First-principles data

At the PBEsol level, the (100) facet of hafnium cobalt arsenide (HfCo$_{4}$As$_{2}$) (P4$_{2}$/mnm, #136) (10.4 Å film) shows a γ$_{surf}$ of 2.2 J m⁻².
According to HSE12s, the (001) facet of barium tantalum nitride (Ba$_{2}$TaN$_{3}$) (C2/c, #15) (13.2 Å film) (remark: doubtful: it includes the strain energy of another functional's geometry) has a γ$_{surf}$ of 0.7 J m⁻².
According to r2SCAN, a (11-20)-oriented ordered SrZnGe$_{0.5}$Sn$_{0.5}$ surface (P-6m2, #187) (6.7 Å film) has a γ$_{surf}$ of 1.0 J m⁻².
According to PET-MAD-S 1.6 (machine-learned potential), a (11-20)-oriented B$_{2}$NP surface (R3m, #160) (5.8 Å film) has a γ$_{surf}$ of -0.4 J m⁻².
According to HSE06, the (101) surface of Ba2La4As3N2 (I4/mmm) (9.5 Å film) (remark: doubtful: it includes the strain energy of another functional's geometry) has a γ$_{surf}$ of 0.7 J m⁻².
According to r2SCAN, the (101) facet of Ca-Ti-Ir compound CaTi$_{2}$Ir$_{3}$ (P4/mmm, #123) (8.7 Å film) has a γ$_{surf}$ of 2.2 J m⁻².
At the HSE06 level, the (10-10) surface of MgLaCu (P-62m) (6.6 Å film) (remark: doubtful: it includes the strain energy of another functional's geometry) shows a γ$_{surf}$ of 1.0 J m⁻².
According to r2SCAN, the (10-11) surface of Y2Hf2Ir3 (R-3m) (3.9 Å film) has a γ$_{surf}$ of 1.8 J m⁻².
According to r²SCAN+rVV10, the (110) facet of Ti-V-Co-Al compound TiVCoAl (F-43m, #216) (8.4 Å film) (remark: doubtful) has a γ$_{surf}$ of 2.6 J m⁻².
According to r2SCAN, the (100) facet of Sc-In-Al compound Sc$_{5}$In$_{2}$Al (I4/mmm, #139) (8.9 Å film) has a γ$_{surf}$ of 1.1 J m⁻².
According to HSE06, the (010) facet of indium gallium aluminum phosphide (InGaAlP$_{3}$) (Cc, #9) (5.9 Å film) has a γ$_{surf}$ of 0.9 J m⁻².
At the SG4 level, the (100) facet of Hf-Pt-Zn compound HfPtZn (Cmcm, #63) (8.6 Å film) (remark: doubtful: it includes the strain energy of another functional's geometry) shows a γ$_{surf}$ of 2.1 J m⁻².
At the PBEsol level, the (10-10) facet of lanthanum copper germanide (LaCu$_{3}$Ge$_{2}$) (P6$_{3}$/mmc, #194) (7.1 Å film) shows a γ$_{surf}$ of 1.5 J m⁻².
According to BEEF-vdW, the (100) facet of U-Ir-Sn compound U$_{2}$Ir$_{2}$Sn (P4/mbm, #127) (7.6 Å film) (remark: doubtful: it includes the strain energy of another functional's geometry) has a γ$_{surf}$ of 1.6 J m⁻².
At the SevenNet-l3i5 (machine-learned potential) level, the (11-20) facet of gadolinium aluminum silicide (GdAl$_{2}$Si$_{2}$) (P-3m1, #164) (8.3 Å film) shows a γ$_{surf}$ of 1.0 J m⁻².
At the r2SCAN level, the (10-11) facet of Pt-Ag compound PtAg$_{2}$ (P-3m1, #164) (11.4 Å film) shows a γ$_{surf}$ of 1.5 J m⁻².
According to PBEsol, the (101) facet of calcium gallium oxide (Ca$_{3}$Ga$_{2}$O$_{6}$) (I4/mmm, #139) (7.4 Å film) has a γ$_{surf}$ of 0.8 J m⁻².
According to HSE06, the (101) surface of IrRh4Al5 (P4/mmm) (11.7 Å film) (remark: doubtful: it includes the strain energy of another functional's geometry) has a γ$_{surf}$ of 2.8 J m⁻².
At the HISS level, the (110) facet of Hf-Pd-In compound HfPd$_{5}$In$_{4}$ (P4/mmm, #123) (7.0 Å film) (remark: doubtful: it includes the strain energy of another functional's geometry) shows a γ$_{surf}$ of 1.1 J m⁻².
At the HSE06 level, the (010) facet of gallium oxide (GaO) (Immm, #71) (7.9 Å film) shows a γ$_{surf}$ of 0.5 J m⁻².
According to HISS, the (100) surface of Ru3RhAl4 (I4/mmm) (6.3 Å film) (remark: doubtful: it includes the strain energy of another functional's geometry) has a γ$_{surf}$ of 2.6 J m⁻².
At the HSE12s level, the (010) surface of Pd3CuGa2 (Ibam) (13.1 Å film) (remark: doubtful: it includes the strain energy of another functional's geometry) shows a γ$_{surf}$ of 1.1 J m⁻².
At the r2SCAN level, a (010)-oriented double perovskite La$_{2}$LiO$_{6}$Sb surface (5.7 Å film) shows a γ$_{surf}$ of 1.2 J m⁻².
At the PBEsol level, the (100) facet of Nb-Al compound Nb$_{3}$Al$_{2}$ (P4/mbm, #127) (17.4 Å film) shows a γ$_{surf}$ of 2.6 J m⁻².